DFT results

crystal & space group & case & method & result \\
\hline
rhombohedral CuAg$_3$O$_2$ & R-3m, rhombohedral & - & r2SCAN & unit-cell parameter a 6.967 Å; c lattice constant 7.101 Å \\
Hf7TiC2N2 & Pmm2 & W substituting for Hf (site 4 of 5), 1 in 21 & r2SCAN & unit-cell parameter a 3.260 Å; length of lattice vector b 7.606 Å; c lattice constant 7.386 Å; average distance from the dopant site to its 3 nearest neighbors 2.160 Å; change in average atomic volume -1.273 % \\
trigonal Cd$_3$MgS$_4$ & P3m1, trigonal & - & r2SCAN & unit-cell parameter a 4.130 Å; c lattice constant 13.40 Å \\
tetragonal SnZn$_4$Au$_3$Sr$_2$ & P-4m2, tetragonal & $\mathrm{Ba_{Sr}}$ defect, with 25% barium & r2SCAN & unit-cell parameter a 4.469 Å; c lattice constant 11.04 Å; average distance from the dopant site to its 16 nearest neighbors 3.522 Å; change in average atomic volume 1.670 % \\
monoclinic Zn$_2$Cd$_3$S$_5$ & Cm, monoclinic & $\mathrm{Ga_{Cd}}$ defect (site 2 of 3), 1/9 substitution & r2SCAN & unit-cell parameter a 6.901 Å; length of lattice vector b 3.989 Å; c lattice constant 16.77 Å; average distance from the dopant site to its 4 nearest neighbors 2.338 Å; change in average atomic volume -0.482 % \\
LaPdCd & P31m & - & r2SCAN & unit-cell parameter a 7.769 Å; c lattice constant 4.116 Å \\
X1-Lu$_2$SiO$_5$ & - & $\mathrm{H_{O}}$ defect (site 2 of 5), 1/20 substitution & HSE06 & unit-cell parameter a 9.170 Å; length of lattice vector b 6.575 Å; c lattice constant 6.678 Å; d$_{avg}$ (doped site to nearest atom) 1.503 Å; change in average atomic volume 0.869 % \\
orthorhombic Bi$_2$SrS$_4$ & Cmcm, orthorhombic & $\mathrm{As_{S}}$ defect (next to 4 Bi), with 12.5% arsenic & HSE06 & unit-cell parameter a 4.063 Å; length of lattice vector b 13.48 Å; c lattice constant 13.65 Å; average distance from the dopant site to its 4 nearest neighbors 2.924 Å; change in average atomic volume 1.966 % \\